Simulation summary

- electron-induced dipolar dissociation of gaseous SiHI into I⁻ and SiH⁺: PBE0-D3(BJ)//ωB97X-D3(BJ) (remark: not checked against measurements) thermodynamic energy threshold E_thr at 0 K 8.16 eV
- gas-phase complex formed between Si(CH3)3(OCH3) and cyclic OSiH2OSiH2 before they react to yield Si(CH3)3(OSiH2OSiH2OCH3), singlet; second reactant: a molecular model of a siloxane ring of two Si; surface modeled: silica: r2SCAN-D4//ωB97X-D3(BJ) (remark: not checked against measurements) H(298 K) − ΣH(free reactants, 298 K) -28.6 kJ/mol
- amorphous SiO2 with 4.1 OH/nm², reaction O-H* + RuCp2 → O-Ru(C5H5)* + CpH (RuCp2 = bis(cyclopentadienyl)ruthenium) at a full inhibitor layer of acetic acid (bound by AcOH + OH* → C2H3O2* + H2O; 3.4 per nm²), 1.45 nm² cell, gas at 10 Pa: transition-state theory on ωB97M-V//r2SCAN+rVV10 (remark: not checked against measurements; an unconfirmed saddle; one patch of a glass that a learned potential made; the slab has a lower form; with estimated vibrations) Arrhenius activation energy of the reaction from the adsorbed state at 250 °C 3.47 eV, log10 of the first-order rate constant for reaction of the adsorbed species, in s⁻¹, at 250 °C -21.9, log10 of the backward rate constant (s⁻¹) at 250 °C 4.0, log10 of the reactive uptake coefficient at 250 °C -32.0
- Ru(0001), with a quarter layer of O in hcp hollows (2×2), after adsorbing 23.8 F per nm², reaction F(g) → F(surface), 1.01 nm² cell: r2SCAN+rVV10 (remark: this method missed its lab check; a rebuilt layer, which a real surface needn't reach) average reaction energy from zero to this coverage -3.46 eV
- the reaction SiH2Cl* → SiHCl* + H* on Si-terminated MnP-type RhSi(011) (axes b < a < c): harmonic transition-state theory on optB88-vdW//rev-vdW-DF2 (remark: the same calculation in rev-vdW-DF2 missed its lab check on barriers) decadic logarithm of the forward rate coefficient in s⁻¹ at 200 °C 9.6, decadic logarithm of the forward rate coefficient in s⁻¹ at 300 °C 10.3, decadic logarithm of the forward rate coefficient in s⁻¹ at 400 °C 10.8, base-10 logarithm of the per-site reverse rate constant in s⁻¹ at 300 °C and unit coverages 8.8
- a-InGaO (In:Ga = 1:5), Ga atom (bonded to 4 O; to 5 O without the defect; 2.20 Å from the defect) at an O vacancy (charge +2; the missing O was bonded to 1 In and 3 Ga; nearest metals In at 2.0 Å, Ga at 2.2 Å, Ga at 2.4 Å, Ga at 2.8 Å and Ga at 3.3 Å): r²SCAN (remark: not checked against measurements; a learned potential made the glass; includes a lasting rearrangement of the glass; without the cell's charged background, about 0.2 eV higher per unit of positive charge; with the core hole its sign may differ) initial-state Ga 1s binding energy relative to the average for gallium in the defect-free film 0.35 eV, initial-state Ga 1s core-level binding energy shift relative to the same atom in the defect-free structure 0.21 eV
- aqueous equilibrium [FeF3(H2O)2]⁻ ⇌ [FeF3(OH)]²⁻ + H2O + H⁺: r2SCAN-D4/SMD//B3LYP-D4 with no outer waters and a literature proton hydration energy (remark: the same calculation in ωB97M-V/SMD missed its lab check; the method's mean absolute error on like measurements is 4.0 log units) −log Ka at 25 °C 13.0
- Si(100)-(2×1)-H phase with all dimers doubly occupied as H–Si–Si–H, band of the N-C stretch of CH2 bonded to C and N (mixed with the N-C stretch of CH3 bonded to N; skeletal bend at Hf bonded to three N and Si; the higher in wavenumber of 2 such; 3 modes per cell) at the reacting site after the step Si-H* + Hf(NEtMe)4 → Si-Hf(NEtMe)3* + HNEtMe, 1.2 nm² cell: rev-vdW-DF2 (remark: the product may have lower forms) average length of the bonds undergoing the stretching vibration 1.458 Å
- wurtzite-structure AlN containing 4.17 at.% lithium and 4.17 at.% vanadium relative to total cations, stress-free, one quasi-random Al44Li2V2N48 cell, uniform polarization reversal through the layered hexagonal structure: HSE06 on r2SCAN+rVV10 geometries (remark: not checked against measurements) ΔEsw (switching barrier) 169.2 meV per formula unit
- glassy InGaZnO4, In atom (neighbours O at 2.08, 2.12, 2.18, 2.19 and 2.24 Å; nearest metal Zn at 3.24 Å; 4.14 Å from the defect) at an O vacancy (charge +1; the missing O was bonded to 2 In, 1 Ga and 1 Zn; nearest metals In at 1.8 Å, In at 2.1 Å, Ga at 2.1 Å, Zn at 2.7 Å and In at 3.1 Å): r²SCAN (remark: not checked against measurements; a learned potential made the glass; this method's Ga and In couplings were 30 to 70% too small in two measured radicals; the isotropic part lacks core polarization) isotropic hyperfine parameter a for In-115 90.9 MHz, smallest-magnitude eigenvalue of the In-115 hyperfine matrix 90.0 MHz, ¹¹⁵In hyperfine coupling tensor principal component (intermediate in magnitude) 90.3 MHz, principal value of A(¹¹⁵In) with the largest magnitude 92.4 MHz
- sapphire (Al2O3), N interstitial (N_i): DD-RSH-CAM (remark: a lower state may be missing; the host's gap may be too wide; this method missed its lab check) (+3/+1) charge transition level above the VBM 3.69 eV, (+3/+1) charge transition level below the CBM 6.29 eV, (+1/0) charge transition level above the VBM 3.71 eV, (+1/0) charge transition level below the CBM 6.27 eV, (0/-1) charge transition level above the VBM 5.28 eV, (0/-1) charge transition level below the CBM 4.70 eV
- aqueous conversion of [Cu(C3H4N2)(OH)(H2O)3]⁺ (square pyramidal, doublet, ligand bound by 1 ring N, protonated at ring N) to [Cu(C3H4N2)(OH)(H2O)2]⁺ (square planar, doublet, ligand bound by 1 ring N, protonated at ring N), balanced by liquid water; ligand, in any protonation state: imidazole: LC-ωPBE-D3(BJ)/SMD//B3LYP-D4 with no outer waters (remark: not checked against measurements) ΔG° at 25 °C -2.9 kJ/mol